Computed values

PBEsol ΔSCF on r²SCAN+rVV10 geometries gives an N atom (in C6H18N3Ti; bonded to 2 C and Ti) of the adsorbed product of the step Ti(NMe2)4 → Ti(NMe2)3* + NMe2* on bare Mo(110) (coverage 0.89 per nm²) (remark: its lab check passed, but had no case like this; the product may have lower forms; the hole is probably overscreened in this small cell) a binding energy of the N 1s photoemission line (zero at the Fermi level, calibrated using one measured line) of 398.14 eV.

r²SCAN+rVV10 gives Si(OEt)4 adsorbed on Ru(0001), with a quarter layer of O in hcp hollows (2×2) (intact molecule, surface coverage 0.99 nm^-2) (remark: not checked against measurements) an adsorbate binding energy Eb (more negative = stronger binding) of -1.61 eV.

r2SCAN meta-GGA predicts that one nitrogen atom introduced into the amorphous W2N structure (single-cell value without ZPE, topmost saddle of the optimal percolation path, neighbors W (1.91 Å), W (1.92 Å), W (2.00 Å)) (remark: not checked against measurements; the glass itself settled at a saddle, which makes this unsure; exchange with the host's own atoms wasn't searched, and may be easier; for H in metallic glasses such barriers are mostly above the measured ones; a learned potential made the glass) has a permeability activation energy EΦ per atom referenced to N2(g) of 1.92 eV.

CCSD(T)//ωB97X-D3(BJ) gives dissociative electron ionisation of isolated Y(SH) (products: Y⁺, SH, 2 e⁻) (remark: not checked against measurements; a ground state's spin is unsure) an Eth (thermochemical, 0 K) of 10.05 eV.

harmonic transition-state theory on r²SCAN+rVV10//rev-vdW-DF2 gives the reaction CH3I* → CH3* + I* on Al-terminated Al3Ta(110) (remark: the same calculation in rev-vdW-DF2 missed its lab check on barriers) a log10(kf/s⁻¹) at 200 °C of 6.1, a log10(kf/s⁻¹) at 300 °C of 7.2, a log10(kf/s⁻¹) at 400 °C of 8.0, a 300 °C reverse rate constant per site at unit coverages, log10(k/s⁻¹) of -7.6 and a log₁₀ of the surface reaction probability per collision from the gas phase at 300 °C of -3.8.

HSE06 hybrid DFT predicts that the point defect O_i in IGZO (InGaZnO4) (P2/m, no. 10) (ordered cation distribution, stable (not metastable) configuration for each charge state) (remark: the supercell may bias an open shell's anisotropy; not checked against measurements) has a formation enthalpy change ΔHf of the defect (q = +1, EF = E_VBM) at -1.5% hydrostatic volumetric strain of 237 meV, a formation enthalpy change ΔHf of the defect (q = +1, EF = E_VBM) at +1.5% hydrostatic volumetric strain of -232 meV, a change in defect formation energy at -2% biaxial strain in the (001) plane for charge state +1, with the Fermi level at the VBM of -190 meV, a change in defect formation energy at +2% biaxial strain in the (001) plane for charge state +1, with the Fermi level at the VBM of 178 meV, a ΔEf (q = +1, EF = E_VBM) at -1% strain under uniaxial stress along [100] of -5 meV and a ΔEf (q = +1, EF = E_VBM) at +1% strain under uniaxial stress along [100] of 4 meV.

transition-state theory on ωB97M-V//r²SCAN+rVV10 predicts that the reaction Ge2H6 → GeH2(GeH3)* + H* (opening one of the surface's Si-Ge bonds) on Si0.5Ge0.5(100)-(2×1) with the dangling bond of each dimer atom saturated by one H (supercell area 1.22 nm², p_gas = 10 Pa) (remark: r2SCAN+rVV10 missed its lab check on sticking probabilities; one random arrangement of the alloy; with estimated vibrations) has an Arrhenius activation energy of the reaction from the adsorbed state at 250 °C of 2.17 eV, a log10 of the surface reaction rate constant relative to the adsorbed state, k in s⁻¹, T = 250 °C of -8.1, a lg(k_rev/s⁻¹), T = 250 °C of -9.4 and a log10 γ (γ = reaction probability per collision) at 250 °C of -20.0.

RPA+rSE@PBEsol//r²SCAN+rVV10 gives AlMe3 adsorbed on Si(111), with one OH on each top Si atom (intact molecule, surface coverage 0.87 nm^-2) (remark: not checked against measurements; an idealized termination; counts from the monomer, though the vapour can be largely dimers) an adsorbate binding energy Eb (more negative = stronger binding) of -1.16 eV.

r²SCAN+rVV10 predicts that the reaction O-H* + Ru(tmm)(CO)3 → O-Ru(CO)3(tmm·H)* (Ru(tmm)(CO)3 = tricarbonyl(trimethylenemethane)ruthenium) at a full inhibitor layer of 1,3-dimethylimidazol-2-ylidene (bound by IMe + H* → C5H9N2*; 0.7 per nm²) on SiOCH, modeled as methylated amorphous SiO2 with 2.8 Si-CH3 and 1.4 OH per nm² (lateral cell area: 1.45 nm²) (remark: not checked against measurements; one patch of a glass that a learned potential made; the slab may have a lower form) has a ΔE_rxn (separated reactants → adsorbed products) of -0.51 eV.

ωB97M-V//ωB97X-D3(BJ) predicts that gaseous GaMe2(SMe2) (name: (dimethyl sulfide)dimethylgallium) (remark: not checked against measurements) has an AIE of 4.89 eV.

DFT (PBEsol) predicts that hafnium oxide (HfO2) (P21/c, no. 14) (baddeleyite cell with a < b < c and monoclinic angle 100°, strained equibiaxially in tension in (010), out-of-plane dimension free to relax) has an average in-plane true stress at 0.8% biaxial strain of 2.17 GPa, an average in-plane true stress at 2% biaxial strain of 5.78 GPa, an average in-plane true stress at 3% biaxial strain of 8.96 GPa and an average in-plane true stress at 4% biaxial strain of 12.0 GPa.

PBE0-D3(BJ)/SMD//B3LYP-D4 with no outer waters predicts that the aqueous equilibrium [CoF3(H2O)2]⁻ + F⁻ ⇌ [CoF4]²⁻ + 2 H2O (remark: the same calculation in ωB97M-V/SMD missed its lab check; the method's mean absolute error on like measurements is 8.8 log units) has a binding constant expressed as log10 K at 25 °C of 11.3.

PBEsol ΔSCF on r²SCAN+rVV10 geometries predicts that a surface Zr atom (bonded to 6 O, and to O of the adsorbate; 1.5 Å below the adsorbate-free surface's top heavy atom) beside the adsorbed product of the step O-Zr(NEtMe)3* + H2O → O-Zr(NEtMe)2(OH)* + HNEtMe (earlier: Zr(NEtMe)4 binds at O-H and loses NEtMe as HNEtMe) on surface-hydroxylated m-ZrO2(-111) (4.5 OH_br/nm²) (θ = 0.75 nm⁻²) (remark: its lab check passed, but had no case like this; the product may have lower forms; less sure for a transition metal in a compound) has a zirconium 3d5/2 core-electron binding energy shift (ΔCEBE) from the same level in the substrate of 0.00 eV.

BEEF-vdW on rescaled rev-vdW-DF2 geometries predicts that outward diffusion of H at the Rh(110) surface (1.6 H atoms/nm², from its most stable site 2.15 to 4.3 Å deep to that up to 2.15 Å deep) has an overall activation barrier Ea (not ZPE-corrected) of 0.34 eV.

PBEsol on rescaled r²SCAN geometries gives a free-standing (100) nanofilm (thickness 1.79 nm) of copper (Cu) (Fm-3m, no. 225) (10-monolayer film, J ∥ [011], 300 K) (remark: not checked against measurements) a ballistic electrical conductance per unit width with a rigid -0.2 eV shift of the Fermi level of 25.6 G₀/nm, a ballistic electrical conductance per unit width with a rigid -0.1 eV shift of the Fermi level of 26.1 G₀/nm, a ballistic electrical conductance per unit width with a rigid +0.1 eV shift of the Fermi level of 27.5 G₀/nm and a ballistic electrical conductance per unit width with a rigid +0.2 eV shift of the Fermi level of 27.8 G₀/nm.

PBE0-D3(BJ)//ωB97X-D3(BJ) gives the gas-phase dissociative ionization e⁻ + CrH → Cr + H⁺ + 2 e⁻ (remark: not checked against measurements) an Eth (thermochemical, 0 K) of 15.71 eV.

HSE06 on r²SCAN geometries gives a Ga atom (bonded to 4 O at 1.84 to 1.90 Å) in amorphous 3:1:1 indium-gallium-zinc oxide (undefected host, quenched structure no. 4) (remark: such values missed their lab check; a learned potential made the glass) a NQCC C_Q for Ga-71 of -15.4 MHz.

optB86b-vdW on r²SCAN geometries gives the point defect Na_W in tungsten disilicide (WSi2) (I4/mmm, no. 139) (remark: not checked against measurements; may not be converged with the cell's size) a Na impurity formation energy, referenced to bulk Na and bulk W of 3.91 eV.

ωB97M-V//ωB97X-D3(BJ) gives gaseous Mo(CO)2(PH3) (name: dicarbonyl(phosphine)molybdenum) (remark: not checked against measurements; a ground state's spin is unsure) an AIE of 6.84 eV.

binary-encounter-Bethe (BEB) theory on Hartree-Fock orbitals with an ωB97M-V threshold gives gaseous TeO2Cl (name: chlorodioxotellurium) (remark: not checked against measurements) a total electron ionization (EI) cross-section maximum of 9.14 Å² and an electron kinetic energy at the ionisation cross-section peak (E_peak) of 82 eV.

rev-vdW-DF2 predicts that the reaction SiHN(CH3)2* → SiN(CH3)2* + H* on Co/Si-terminated CoSi(100) has a dTS(Si-H), breaking bond of 2.42 Å, a magnitude of the imaginary frequency at the transition state in the rigid-slab approximation of 333 cm⁻¹, a Bader charge on the adsorbate in the transition state (net) of 0.34 e and a change in forward activation energy on including zero-point energy of -0.07 eV.

LAK on r²SCAN geometries gives an In atom (neighbours O at 2.08, 2.09, 2.13, 2.20, 2.25 and 2.55 Å; nearest metal Ga at 2.98 Å; 4.0 Å from the defect) at an O vacancy (charge +1; the missing O was bonded to 1 In and 3 Ga; nearest metals Ga at 2.1 Å, In at 2.1 Å, Ga at 2.2 Å, Ga at 2.4 Å and Ga at 3.2 Å) in amorphous oxide of In and Ga in the atomic ratio 1:2 (remark: a learned potential made the glass; it may ionize in a larger cell; this form is never the stable one in HSE06) an integrated s spin density within the atom's PAW sphere of 0.002 electrons, a p-orbital spin population in the atom's PAW sphere of 0.000 electrons and a d-orbital spin population in the atom's PAW sphere of 0.000 electrons.

LAK on r²SCAN geometries predicts that an O atom (bonded to 2 In, 1 Ga and 1 Zn at 1.83 to 2.40 Å) in amorphous In-Ga-Zn oxide (In:Ga:Zn = 5:1:3) (defect-free, quenched sample 1) (remark: such values missed their lab check; a learned potential made the glass) has a C_Q(¹⁷O) of 1.55 MHz.

r²SCAN ΔSCF on r²SCAN+rVV10 geometries gives a C atom (in C2H6N; bonded to 3 H and N; one of 2 alike) of the adsorbed product of the step SiMe3(NMe2) → SiMe3* + NMe2* on adsorbate-free W (110) facet (θ = 0.88 nm⁻²) (remark: its lab check passed, but had no case like this; the product may have lower forms) a binding energy of the C 1s photoemission line (zero at the Fermi level, calibrated using one measured line) of 285.32 eV.

r2SCAN meta-GGA gives O trapped at a vacancy of Si in TiSi (Pnma) (remark: not checked against measurements) a log10 of the vacancy concentration per host atom required to trap 50% of the O at 100 °C of -44.0, a log10 of the vacancy concentration per host atom required to trap 50% of the O at 400 °C of -24.5 and a log10 of the vacancy concentration per host atom required to trap 50% of the O at 800 °C of -15.5.

rev-vdW-DF2//r²SCAN+rVV10 gives the reaction Ga* + F* + HCl(g) → GaCl* + HF(g) at a top Ga atom (originally bonded to 5 F) on GaF3(01-12) at its fivefold site (2.01 nm² cell) (remark: not checked against measurements; a state may be metastable) a reaction energy of ligand uptake of -0.07 eV.

DFT-LDA gives anatase TiO2 with 1 Zn for Ti and 2 Sb for Ti in 8 formula units (lowest arrangement found, stress-free, space group P2, the ideal anatase cell's axes a ≤ b, single domain at 0 K and fixed strain) (remark: the same calculation in r2SCAN+rVV10 missed its lab check) a mean zero-frequency dielectric permittivity ε(0) of 24.7, a static dielectric constant along a of 27.6, a static relative permittivity along the b axis of 27.6 and a static dielectric constant along c of 18.8.

LAK on r²SCAN geometries gives a Ga atom (bonded to 4 O at 1.83 to 1.89 Å) in amorphous 4:2:3 indium-gallium-zinc oxide (undefected host, quenched structure no. 5) (remark: such values missed their lab check; a learned potential made the glass) a NQCC C_Q for Ga-71 of -13.7 MHz.

r²SCAN + a Boltzmann size-effect model gives D019 Ni3Sn ((10-10) surface orientation, in-plane transport direction orthogonal to [0001], no grain boundaries, purely diffuse surface scattering) (remark: not checked against measurements; its bulk resistivity comes from a calculation that missed its lab check) a resistivity at 295 K for a film thickness of 5 nm of 29.9 μΩ·cm, a resistivity at 295 K for a film thickness of 10 nm of 24.4 μΩ·cm and a resistivity at 295 K for a film thickness of 20 nm of 20.9 μΩ·cm.

ωB97M-V/C-PCM//B3LYP-D4 gives the aqueous cleavage of the Si-Cl bond of Si(OSiH3)3-Cl (a cluster model of SiO2 with leftover Cl) by water (helped by HF) (3 extra explicit H2O, [etchant] = 1 M, associative pathway) (remark: this method missed its lab check; in ωB97M-V/SMD it lies below a neighboring minimum, so is no barrier from that side) a ΔG(TS2, Si–Cl cleavage + H transfer) vs. separated reactants at 25 °C of 52.8 kJ/mol.

r²SCAN ΔSCF on r²SCAN+rVV10 geometries predicts that a Si atom (bonded to H and N, and to 2 Ni of the surface) of intact adsorbed SiH3(NEt2) on bare NiAl(110) surface (θ = 1.08 nm⁻²) (remark: not checked against measurements) has a core-level Si 2p3/2 binding-energy shift (relative to Si bonded to 3 H and N in gaseous SiH3(NEt2), after adding the adsorbate-free surface's work function) of -1.05 eV, an initial-state part of the Si 2p3/2 shift (relative to Si bonded to 3 H and N in gaseous SiH3(NEt2), after adding the adsorbate-free surface's work function) of 2.05 eV and a final-state (screening) part of the Si 2p3/2 shift (relative to Si bonded to 3 H and N in gaseous SiH3(NEt2), after adding the adsorbate-free surface's work function) of -3.10 eV.

r2SCAN meta-GGA gives Ti substituting for Si at the (011) twin boundary in C54 TiSi2 (substituting for Si 1.1 Å from the boundary plane, one antisite atom per 1.13 nm², with a the shortest axis and c the longest) (remark: not checked against measurements) an energy change on moving the solute from a substitutional site in bulk TiSi2 to the segregation site of -0.08 eV.